Calculated properties

According to r²SCAN, La$_{2}$PN (P2/c) has an elastic constant (C46) of 1.7 GPa.
At the r²SCAN level, FeIr3Al4 (P4/mmm) shows a unscreened plasma energy of free electrons of 4.85 eV, a least unscreened plasma energy over polarisations of 4.10 eV, a sunlight absorbed by an opaque piece of 49 %, a daylight through a 10 nm film of 30 % and a mean interband ε2 from 800 to 2500 nm of 13.
At the r²SCAN level, LaIr$_{3}$Pt$_{2}$ (P6/mmm) shows a bulk modulus of 226 GPa.
At the r²SCAN level, Co2Ga (I4/mmm) shows a field gradient Vzz (Co) of -2.31 ×10²¹ V/m², a field gradient's asymmetry (Co) of 0.00, a quadrupole coupling size (Co) of 23.4 MHz, a highest NQR line (Co) of 5.02 MHz, a field gradient Vzz (Ga) of -3.49 ×10²¹ V/m² and a field gradient's asymmetry (Ga) of 0.00.